{"compound": "amorphous SiO2 with 4.1 F/nm²", "system": "ligand transfer F* + AlCl2(CH3) → Cl* + AlFCl(CH3), which hands Cl to a top Si atom (originally bonded to 3 O and 1 F), 1.45 nm^2 surface supercell", "method": "r2SCAN+rVV10", "remark": "one patch of a glass that a learned potential made; the surface is metastable, as it has a lower form", "zero-point correction to the activation barrier from the adsorbed state [eV]": -0.01, "ΔZPE‡ (separated reactants → TS) [eV]": 0.01, "ΔZPE_ads (before reaction) [eV]": 0.03, "ZPE correction to the reaction energy (separated reactants → separated products) [eV]": -0.01}